r2SCAN+rVV10 run on biaxially strained H-covered Si(001)-(2×1), ε = −1.5%, neutral Bi atom on Si's site, A = 2.29 nm² per surface cell finished: mean distance from Bi in the second atomic layer to its bonded host neighbours = 2.71 angstrom, average Bi–host bond length, third atomic layer, between dimer rows = 2.65 angstrom, average Bi bond length to host neighbours, layer 3 (under a dimer row) = 2.62 angstrom, mean host–Bi bond length for substitutional Bi in the fourth atomic layer between the dimer rows = 2.64 angstrom, mean Bi–host bond length in the fourth atomic layer (under a dimer row) = 2.59 angstrom, average Bi–host bond length for Bi in the sixth atomic layer = 2.61 angstrom